DFT results

1. NbRuIr₂ in P4/mmm, neutral Ir monovacancy (V(Ir)), 32-atom supercell: PBEsol density of states within about 0.4 eV of the Fermi level 0.750 states/eV per atom
2. W₃Mo₃Al₂ in R32, neutral W monovacancy (V(W)), 32-atom supercell: PBEsol density of states within about 0.4 eV of the Fermi level 0.519 states/eV per atom
3. VCu₅Al₂ in Pmmm, neutral vanadium monovacancy (v(V)), 32-atom supercell: r2SCAN density of states within about 0.4 eV of the Fermi level 0.340 states/eV per atom, spin polarisation near the Fermi level 5.75 %, net spin moment of the cell 2.676 μB, largest spin moment on one atom 2.123 μB
4. Zr3SnSi in Cmmm: N12 density of states within about 0.4 eV of the Fermi level 0.743 states/eV per atom
5. ZrMoSi in Pnma, Au substituting for Mo, 25% Au: r2SCAN density of states within about 0.4 eV of the Fermi level 0.508 states/eV per atom
6. Ti₂InS in R3̄m, Zr substituting for Ti (Zr(Ti)), on 1 of 14 sublattice sites: PBEsol density of states within about 0.4 eV of the Fermi level 0.783 states/eV per atom
7. IrGa₄Al in I4/mcm, Ag substituting for Ir (Ag(Ir)), 12.5% Ag doping: rev-vdW-DF2 density of states within about 0.4 eV of the Fermi level 0.332 states/eV per atom
8. NiCu2Al in I-4m2: vdW-DF density of states within about 0.4 eV of the Fermi level 0.399 states/eV per atom
9. Zr₃AlN in Cmcm, Hf substituting for Zr (Hf(Zr)) (14-fold site), 16.7% Hf doping: r2SCAN density of states within about 0.4 eV of the Fermi level 0.531 states/eV per atom
10. HfZrCN in P3m1: HSE06 density of states within about 0.4 eV of the Fermi level 0.203 states/eV per atom
11. Zr₄Zn₂In₅ in P2/m: HSE06 density of states within about 0.4 eV of the Fermi level 0.296 states/eV per atom
12. Fe₃O₄ in Amm2: HSE06 density of states within about 0.4 eV of the Fermi level 0.148 states/eV per atom, largest spin moment on one atom 3.969 μB [measured: Fe3O4 (Fd-3m): ordered moment 3.6 μB (single crystal, for Fe, 298 K, B (octahedral) site, possibly 1.2% Ti, room temperature uncertain)]
13. HfLi₄Hg in C2/m: vdW-DF-cx density of states within about 0.4 eV of the Fermi level 0.588 states/eV per atom
14. CV₂ in P3̄m1, In substituting for vanadium (In(V)), on 1 of 18 sublattice sites: r2SCAN density of states within about 0.4 eV of the Fermi level 0.534 states/eV per atom
15. CaMgY₂ in P4mm, neutral Y monovacancy (V(Y)) (next to 4 Mg and 8 Y), 32-atom supercell: PBEsol density of states within about 0.4 eV of the Fermi level 1.310 states/eV per atom
16. Ta₃W₅ in Im3̄m, Nb substituting for Ta (Nb(Ta)), on 1 of 12 sublattice sites: r2SCAN density of states within about 0.4 eV of the Fermi level 0.537 states/eV per atom
17. Ag4GaSn in C2/m: HISS density of states within about 0.4 eV of the Fermi level 0.251 states/eV per atom
18. Ta₁₅Nb in Cmmm, Mo substituting for Ta (Mo(Ta)) (site 2 of 7), on 1 of 45 sublattice sites: PBEsol density of states within about 0.4 eV of the Fermi level 1.306 states/eV per atom
19. LaZnAl₂Si in I4mm, neutral antisite Si on the Zn sublattice (Si(Zn)), 25-atom supercell: HSE06 density of states within about 0.4 eV of the Fermi level 0.339 states/eV per atom
20. TiWCo₅RuAl₄ in Pmmm: BEEF-vdW density of states within about 0.4 eV of the Fermi level 0.511 states/eV per atom, spin polarisation near the Fermi level 25.76 %, largest spin moment on one atom 0.722 μB
21. HfTiV₁₀ in C2/m: r2SCAN density of states within about 0.4 eV of the Fermi level 1.550 states/eV per atom, highest zone-centre vibration of the computed cell 263.8 cm⁻¹
22. In₃Al₅N₆P₂ in P3m1, Ge substituting for Al (Ge(Al)) (site 2 of 5), on 1 of 15 sublattice sites: mBEEF density of states within about 0.4 eV of the Fermi level 0.073 states/eV per atom
23. NaInGe in F4̄3m, neutral Ge self-interstitial (Geᵢ), 24-atom supercell: PBEsol density of states within about 0.4 eV of the Fermi level 0.225 states/eV per atom
24. HfRuSb in F4̄3m, neutral antisite Hf on the Sb sublattice (Hf(Sb)), 24-atom supercell: PBEsol+SOC density of states within about 0.4 eV of the Fermi level 0.841 states/eV per atom